Computed values

SrLaBi [I4/mmm], (100) surface, 9.8 Å film; PBE; N(E) within ~0.2 eV of E_F: 1.101 states/eV per atom